First-principles data

formula & case & functional & remark & result \\
\hline
Si vacancy defect near the (001) Si/HfO$_2$ interface & 1.7 Å into the Si from interface 1, the upper (001) face of Si against HfO2, at a site bonded to 4 Si & HISS & one site in one model; one charge is only metastable; the defect moves or rebonds away from this site; includes a wider rearrangement of the stack; not converged with the cell's size; the same calculation in HSE06 missed its lab check & E$_t$ − E$_v$ (0/-1), Si 1.93 eV \\
interstitial H near the interface of nitrided SiO2 on Si(110) & 0.5 Å into the amorphous SiO2 from interface 1, bonded to 1 N at charge +1, bonded to 1 Si at charge -1 & HISS & one site in one model; a metastable level in HSE06; the H stays a proton, with its electrons on the stack's own atoms; the same calculation in HSE06 missed its lab check & E$_t$ − E$_v$ (0/-1), Si 1.28 eV \\
H_i near the interfaces of HfO$_2$ with a SiO$_2$ interlayer on Si(001) & 0.5 Å into the amorphous SiO2 from interface 4, the lower (001) face of Si against SiO2, bonded to 1 O at charge +1, bonded to 1 Si at charge -1 & HISS & one site in one model; one charge is only metastable; its rebonding leaves an atom further out short of a bond; its depth differs with its charge; the same calculation in HSE06 missed its lab check & E$_t$ − E$_v$ (+1/0), Si 1.43 eV; E$_t$ − E$_v$ (0/-1), Si -0.07 eV \\
a regular Si-Si bond with added Cl near the interface of Si4O5N2 on Si(001) & 1.0 Å into the Si from interface 1 & HISS & one site in one model; a metastable level in HSE06; the passivant doesn't stay bonded at the defect; the defect moves or rebonds away from this site; its rebonding leaves an atom further out short of a bond; the same calculation in HSE06 missed its lab check & E$_t$ − E$_v$ (0/-1), Si 0.47 eV \\
N dangling bond (backed by two Si) with S in place of the N near the interface of Si$_2$N$_2$O on Si(001) & 0.4 Å into the amorphous Si2N2O from interface 1 & DFT (r2SCAN) & one site in one model; one charge is only metastable; the defect moves or rebonds away from this site; the same calculation in HSE06 missed its lab check & E$_t$ − E$_v$ (+2/0), Si -0.37 eV \\